Formula  Symmetry  System  Method  Remark  Result
O vacancy in amorphous In–Ga–O with a cation ratio In:Ga of 1:5  -  site-averaged (10 sites), O site coordinated by 1 In + 2 Ga  DFT-HSE06  a learned potential made the glass; not checked against measurements  Ea,min (single vacancy hop, q = +2) 0.58 eV
tetragonal rutile tin(IV) oxide  -  O-site F neighboring O-site N, charge 0, atom: F with 3 Sn at 2.11 to 2.27 Å and 1 N at 2.68 Å, part of the defect  r2SCAN ΔSCF  such values missed their lab check, which had only other elements  F 1s XPS chemical shift vs. F on the O site (q = +1) -0.71 eV; initial-state term of ΔEB(F 1s) (reference: F on the O site, defect charge +1) -0.71 eV; F 1s XPS shift due to final-state effects (referenced to fluorine substituting for oxygen in the +1 charge state) 0.00 eV
h-BN-like GaN with 41.7% Y substitution on the cation sublattice, layers constrained to be planar  -  zero stress, one Ga28Y20N48 special quasirandom structure (SQS)  HSE06 on r2SCAN+rVV10 geometries  this method missed its lab check  calculated band gap (counting any defect levels) 2.29 eV
gas-phase EI fragmentation pathway AsH2I + e⁻ → AsHI + H⁺ + 2e⁻  -  -  ωB97M-V//ωB97X-D3(BJ)  not checked against measurements  minimum energy thermochemically required for the reaction at 0 K 16.36 eV
hydrogen-passivated Si(110) surface with one H per outermost Si atom  -  F atom (bonded to Si of the surface; one of 2 alike) of reacted XeF2 (split into Xe (with no bond to the surface) and 2 × F (on Si)), coverage 0.80 × 10¹⁴ cm⁻²  HSE06 ΔSCF on r2SCAN+rVV10 geometries  not checked against measurements; other products may be lower  F 1s core-level shift with respect to Xe-bound F in gaseous XeF2 -1.26 eV
two-atom system of uncharged Mg and Co in free space  -  lowest-energy state found, with respect to the isolated atoms  scalar-relativistic LDA  not checked against measurements  interaction potential at an internuclear distance of 1.6 Å 2.587 eV; interaction potential at an internuclear distance of 1.8 Å 0.400 eV; interaction potential at an internuclear distance of 2 Å -0.456 eV; interaction potential at an internuclear distance of 2.2 Å -1.044 eV
NiAs-type ScTe  P63/mmc  r2SCAN structure  LAK  without dispersion, so weakly bound layers or chains may lie too far apart  ballistic conductance per unit area across the (0001) plane 0.495 ×10¹⁵ S/m²; ballistic conductance per unit area across the (10-10) plane 0.295 ×10¹⁵ S/m²; ballistic conductance per unit area across the (11-20) plane 0.311 ×10¹⁵ S/m²; ballistic conductance per unit area across the (10-11) plane 0.361 ×10¹⁵ S/m²
first intermediate in the aqueous cleavage of the Si-N bond of Si(NHSiH3)3-NH2 (a cluster model of silicon nitride) by water (helped by ethylenediamine)  -  3 further explicit waters, etchant at 1 mol/L, associative path; at this point: adduct  B3LYP-D4/C-PCM  -  length of the Si–N bond to the leaving group 1.854 Å; Si–O distance to the incoming group 1.865 Å; entering group–reaction centre–leaving group bond angle 173 deg
gaseous OCHNCO  -  10 Pa in 100 Pa of N2  unimolecular rate theory on ωB97M-V//PBE0-D3(BJ)  this method missed its lab check on main-group rates; faster routes may be missing  log₁₀ of the overall single-step unimolecular decomposition rate (s⁻¹) at 100 °C -18.6; log₁₀ of the overall single-step unimolecular decomposition rate (s⁻¹) at 200 °C -11.7; log₁₀ of the overall single-step unimolecular decomposition rate (s⁻¹) at 300 °C -7.3; log₁₀ of the overall single-step unimolecular decomposition rate (s⁻¹) at 400 °C -4.3; temperature for a total one-step unimolecular decomposition rate of 0.01 s⁻¹ 510 °C
hydroxylated m-ZrO2(-111) surface (4.5 bridging OH/nm²)  -  reaction [C4H11O3P]* + Ru(tmm)(CO)3 → [C4H11O3P]Ru(tmm)(CO)2* + CO (Ru(tmm)(CO)3 = tricarbonyl(trimethylenemethane)ruthenium) at a full inhibitor layer of butylphosphonic acid (bound by BuPO3H2 + OH* → PC4H10O3* + H2O; 4.5 per nm²), less one molecule per cell,, lateral cell area 1.33 nm², under 10 Pa of gas  transition-state theory on optB88-vdW//r2SCAN+rVV10  not checked against measurements; from a constrained structure, not a true saddle; the reference layer relaxed to a lower form; with estimated vibrations  log10 of the net turnover frequency in s⁻¹ at 150 °C, neglecting competing reactions -19.5; log10 of the net turnover frequency in s⁻¹ at 250 °C, neglecting competing reactions -15.9; log10 of the net turnover frequency in s⁻¹ at 350 °C, neglecting competing reactions -13.4
A15 V3As  Pm-3n  r2SCAN structure  LAK + Boltzmann transport with a constant mean free path  the same calculation in r2SCAN missed its lab check  apparent charge-carrier density from the modulus of the mean Hall constant at 295 K 0.756 ×10²² cm⁻³; μH/λ at 295 K (mean free path λ in nm) 3.26 cm²/(V s)
amorphous Ga2O3  -  Ga atom (bonded to 5 O; 3.93 Å from the defect) at interstitial H (charge +1; as a hydroxyl; nearest metals Ga at 2.5 Å, Ga at 2.7 Å, Ga at 2.8 Å, Ga at 2.8 Å and Ga at 2.8 Å)  LAK on r2SCAN geometries  such values missed their lab check; a learned potential made the glass; the sign means little, as η is near 1  ⁷¹Ga C_Q 11.1 MHz
AlIr  No. 221  free-standing wire, 0.98 nm across and running along [110],, 24-atom Al12Ir12 repeat unit  PBEsol on rescaled r2SCAN geometries  this method missed its lab check on elements' work functions  WF 4.54 eV
ordered In0.125Al0.875N  No. 8  In-site La, ordered alloy  DD-RSH-CAM  a charge may not be stable  E_ZPL (electron capture, initial charge +1) 3.91 eV; reorganization energy for electron capture by the q = +1 defect 0.80 eV; avg. phonon energy (e⁻ capture at q = +1) 69 meV; HR factor S, lower limit (e⁻ capture, charge state +1) 11.5; classical energy barrier to non-radiative electron capture by the defect in charge state +1 3.04 eV; PL peak position for radiative electron capture by the +1 charge state 3.12 eV
GaNi2  No. 194  structure optimized with r2SCAN  DFT-HSE06  the lattice has imaginary phonons at 295 K in one or more functionals  ballistic conductance per unit area across the (0001) plane 0.444 ×10¹⁵ S/m²; ballistic conductance per unit area across the (10-10) plane 0.743 ×10¹⁵ S/m²; ballistic conductance per unit area across the (11-20) plane 0.717 ×10¹⁵ S/m²; ballistic conductance per unit area across the (10-11) plane 0.642 ×10¹⁵ S/m²
β-trisilicon tetranitride  No. 176  interstitial B atom, at the global minimum of its migration energy profile  DFT-PBEsol  not checked against measurements  Ω_rel for q = +1 with EF at the valence-band maximum 6.7 Å³; relaxation volume in charge state +1 with the Fermi level at the conduction band minimum 8.8 Å³
amorphous oxide of Ga and Zn in the atomic ratio 5:1  -  O atom (bonded to 1 Ga and 2 Zn at 1.83 to 1.92 Å), defect-free, melt-quenched sample 2  DFT-r2SCAN  such values missed their lab check; a learned potential made the glass  ¹⁷O quadrupole coupling C_Q (eQV_zz/h) 4.34 MHz; ηQ 0.70
amorphous SiO2 with 4.1×10¹⁴ OH/cm²  -  dicarbonyl(cyclopentadienyl)(ethyl)ruthenium adsorbed on a full inhibitor layer of (dimethylamino)trimethylsilane (bound by SiMe3(NMe2) + H* → SiC3H9* + C2H7N; 2.8 per nm²), less one molecule per cell,, 1.45 nm² surface unit cell  r2SCAN+rVV10  one patch of a glass that a learned potential made; the slab has a lower form  nearest-neighbor distance from the molecule's H to surface O 2.30 Å; Δz of the precursor's Ru from the undisturbed layer's top heavy atom, positive above it 1.5 Å; net Bader charge of the adsorbed molecule -0.01 e
gas-phase reaction PbEt4 → PbEt3 + Et  -  -  r2SCAN-D4//PBE0-D3(BJ)  -  ΔH_diss(298 K) of the bond 181.3 kJ mol⁻¹
RhI adsorbed on Al/Rh-terminated RhAl(110)  -  -  rev-vdW-DF2  -  shortest adsorbate-to-substrate Rh–Al bond distance 2.31 Å; nearest-neighbor distance from adsorbate Rh to surface Rh 2.79 Å; shortest adsorbate-to-substrate I–Rh bond distance 2.83 Å; length of the Rh–I bond in the adsorbed state 2.68 Å
perovskite SrTiO3 with 1 Ba for Sr in 4 formula units  -  (111) film at +2% biaxial strain, space group Pm, pseudocubic axes a ≤ b ≤ c  DFT-PBEsol  not checked against measurements; for one orientation of the dopants; the cell is polar, so this may be a frozen ferroelectric's response; omits the quantum motion that keeps real SrTiO3 non-polar; includes local shifts around the defects  ionic polarisation (point-charge model, formal valences) 25.7 μC/cm²
gaseous Htriaz  -  name: 1,3-diisopropyltriazene  PBE0-D3(BJ)//ωB97X-D3(BJ)  this method's mean absolute error is over its lab check's limit; more diffuse functions might bind the anion more; the ion is at best metastable  electron affinity E(optimized neutral) − E(optimized anion) -0.62 eV
dissociation step N2(a) → 2 N(a) over Rh(111) with an adlayer of 7.9 NH per nm²  -  1.01 nm² surface supercell  harmonic transition-state theory on RPBE//rev-vdW-DF2  the layer rearranges into a higher form than its reference, and a lower one may exist  log10(k_rev/s⁻¹) at 300 °C, per site at unit coverages -1.0; log10 of the reactive uptake coefficient at 300 °C, excluding site blocking by the layer -41.0
α-aluminum(III) oxide  -  Al-site Si, charge 0, spin 1/2, about C3 symmetry, nucleus: O with 4 Al at 1.86 to 1.98 Å, 4.15 Å from the atom with the most spin, mean of 3 alike  r2SCAN on HSE06 geometries  this charge is never the stable one; in a test radical the isotropic part was over 25% off the all-electron value  Fermi contact hyperfine coupling a_iso of ¹⁷O -7.53 MHz; b(¹⁷O) in A∥ = a + 2b -0.48 MHz
Zn at the bcc Mo Σ13 (510)[001] symmetric tilt boundary  -  on a Mo site at a distance of 2.2 Å from the grain boundary plane, 1 solute atom per 0.76 nm² of boundary  DFT-r2SCAN  this method missed its lab check  ΔE_seg (bulk Mo substitutional reference, negative = exothermic segregation) -0.31 eV
gaseous VO2F  -  name: fluorodioxovanadium  ωB97M-V//ωB97X-D3(BJ)  -  O 2p weight in the hole orbital created by vertical ionization 98 %; root-mean-square radius of the orbital emptied on vertical ionisation 1.5 Å
zinc telluride  No. 216  Zn-site Ge  r2SCAN+rVV10 with HSE06 band edges  spin-orbit coupling matters here, and is left out  charge-state transition level (+2/+1) referenced to the VBM 0.41 eV; charge-state transition level (+2/+1) under the CBM 1.92 eV; charge-state transition level (+1/0) referenced to the VBM 0.86 eV; charge-state transition level (+1/0) under the CBM 1.46 eV
an isolated pair of neutral Cs and Ir atoms  -  lowest electronic state found, relative to the separate atoms  scalar-relativistic MP2  not checked against measurements  interaction potential at an internuclear distance of 0.45 Å 6199.7 eV; interaction potential at an internuclear distance of 0.5 Å 4478.1 eV; interaction potential at an internuclear distance of 0.9 Å 538.3 eV; interaction potential at an internuclear distance of 1 Å 338.6 eV; interaction potential at an internuclear distance of 1.1 Å 213.6 eV
bare Si-Co-Si-terminated CoSi2(111) surface  -  reaction SiMe3(NMe2) → SiMe3* + NMe2* (SiMe3(NMe2) = (dimethylamino)trimethylsilane), 1.10 nm² surface unit cell  rev-vdW-DF2//r2SCAN+rVV10  not checked against measurements  final-state energy with products adsorbed, relative to reactants at infinite separation -0.58 eV
TiN(111) with a full monolayer of O at the next-layer N lattice sites and 1/3 ML H bonded to O  -  full inhibitor layer of trimethoxy(propyl)silane (bound by Si(nPr)(OMe)3 + H* → SiC5H13O2* + CH4O), 1.62 nm² surface unit cell, packing density 1.8 molecules/nm²  rev-vdW-DF2//r2SCAN+rVV10  r2SCAN+rVV10 missed its lab check on layers' densities and losses  mean per-molecule reaction energy (ΔE) -0.74 eV; reaction energy for returning the most weakly bound molecule to the layer -0.63 eV
two-atom system of uncharged Si and Cd in free space  -  lowest electronic state obtained, classical binary collision, repulsive part of the potential only, energy in the centre-of-mass frame  scalar-relativistic r2SCAN  not checked against measurements  σMT(E = 100 eV) 3.76 Å²; σMT(E = 300 eV) 2.33 Å²; σMT(E = 1000 eV) 1.18 Å²; σMT(E = 3000 eV) 0.567 Å²
pentatitanium trisilicide  No. 193  Ti-site Sn, energetically preferred inequivalent site, rich-limit μ set by the bulk elements or by vacancies forming spontaneously, secondary compounds excluded  optB86b-vdW on r2SCAN geometries  not checked against measurements  heat of solution of bulk tin at the Ti-rich limit 2.05 eV; heat of solution of bulk tin at the Si-rich limit 0.81 eV